DFT results

We ran DFT-r2SCAN on Al$_{3}$P$_{2}$As (space group P3m1, #156) (cell parameters taken from Ga$_{3}$P$_{2}$As) and found that its lowest optical phonon frequency at Γ (imaginary shown as negative) is 82.77 cm-1 and its mean clamped-ion dielectric constant is 7.582.

When AgNaO (space group F$\bar{4}$3m, #216) (+1% biaxial strain parallel to (001)) is calculated with PET-MAD-S 1.6 (machine-learned potential), the lowest optical phonon frequency at Γ (imaginary shown as negative) is 114.1 cm-1.

When LaKO$_{2}$ (space group R$\bar{3}$m, #166) (+2.4% biaxial strain parallel to (10$\bar{1}$0)) is calculated with DFT (LDA), the lowest optical phonon frequency at Γ (imaginary shown as negative) is 79.40 cm-1.

We ran DFT-PBE on HfZrSr$_{2}$O$_{6}$ (space group P4mm, #99) and found that its lowest optical phonon frequency at Γ (imaginary shown as negative) is 43.73 cm-1.

We ran DFT-PBE on Al$_{2}$CO (space group R3m, #160) and found that its lowest optical phonon frequency at Γ (imaginary shown as negative) is 186.5 cm-1.

We ran PBEsol+D3(BJ) on LiNaSiH$_{6}$ (space group F$\bar{4}$3m, #216) and found that its lowest optical phonon frequency at Γ (imaginary shown as negative) is -197.8 cm-1.

When InLi$_{2}$La (space group Fm$\bar{3}$m, #225) (at a pressure of 2 GPa) is calculated with RPBE+D3, the lowest optical phonon frequency at Γ (imaginary shown as negative) is 95.41 cm-1.

We ran PET-OMAD-S (machine-learned potential) on InAl2AsBi2 (space group Cm) and found that its lowest optical phonon frequency at Γ (imaginary shown as negative) is 33.71 cm-1.

When AlAgCoRu (space group F$\bar{4}$3m, #216) is calculated with DFT-PBE, the lowest optical phonon frequency at Γ (imaginary shown as negative) is 140.4 cm-1.

We ran Stillinger-Weber (force field) on Zn$_{6}$Se$_{5}$Te (space group R3, #146) and found that its lowest optical phonon frequency at Γ (imaginary shown as negative) is 79.64 cm-1.

We ran GFN1-xTB (tight binding) on Al4NPAs2 (space group Cm) and found that its lowest optical phonon frequency at Γ (imaginary shown as negative) is 41.94 cm-1.

We ran MACE-MPA-0 (machine-learned potential) on Ti$_{2}$KCP (space group P4mm, #99) (-0.75% biaxial strain parallel to (110)) and found that its lowest optical phonon frequency at Γ (imaginary shown as negative) is 93.11 cm-1.

We ran PET-OMat-S+D3(BJ) (machine-learned potential) on VAlY$_{2}$O$_{7}$ (space group Cm, #8) and found that its lowest optical phonon frequency at Γ (imaginary shown as negative) is 117.2 cm-1.

When PbSnS2 (space group R-3m) is calculated with DFT-r2SCAN, the lowest optical phonon frequency at Γ (imaginary shown as negative) is -51.18 cm-1.

We ran GFN1-xTB (tight binding) on MoZrS$_{4}$ (space group P$\bar{6}$m2, #187) (remark: doubtful: it relaxed to a cell whose proportions differ from the given one's by over 8%) and found that its lowest optical phonon frequency at Γ (imaginary shown as negative) is 25.38 cm-1.

We ran PET-OMAD-S+D3(BJ) (machine-learned potential) on YGaAlN3 (space group P3m1) and found that its lowest optical phonon frequency at Γ (imaginary shown as negative) is -43.23 cm-1.

We ran SevenNet-0 (machine-learned potential) on Sn2SbNbO6 (space group P4/mmm) and found that its lowest optical phonon frequency at Γ (imaginary shown as negative) is -182.9 cm-1.

We ran DFT-PBEsol on B20 RuGe (space group P2$_{1}$3, #198) (+1.5% biaxial strain parallel to (001)) and found that its lowest optical phonon frequency at Γ (imaginary shown as negative) is 112.2 cm-1.

We ran DFT-PBE on Al$_{3}$AsSb$_{2}$ (space group Imm2, #44) and found that its lowest optical phonon frequency at Γ (imaginary shown as negative) is 65.60 cm-1.

When Mg$_{2}$PbSSe$_{2}$ (space group P$\bar{3}$m1, #164) (cell parameters taken from PbCd$_{2}$SSe$_{2}$) is calculated with DFT-PBE, the lowest optical phonon frequency at Γ (imaginary shown as negative) is 46.30 cm-1.

We ran MACE-MPA-0 (machine-learned potential) on SnSiS4 (space group Fmm2) and found that its lowest optical phonon frequency at Γ (imaginary shown as negative) is 16.09 cm-1.

When InTi$_{3}$N$_{4}$ (space group Pm$\bar{3}$m, #221) is calculated with DFT-r2SCAN, the lowest optical phonon frequency at Γ (imaginary shown as negative) is 143.9 cm-1.

We ran PET-OMat-S (machine-learned potential) on AlTi (space group P$\bar{6}$m2, #187) (+0.8% biaxial strain parallel to (11$\bar{2}$0)) and found that its lowest optical phonon frequency at Γ (imaginary shown as negative) is 144.0 cm-1.

When HfGeSi$_{2}$O$_{8}$ (space group Immm, #71) is calculated with DFT-PBEsol, the lowest optical phonon frequency at Γ (imaginary shown as negative) is 39.36 cm-1.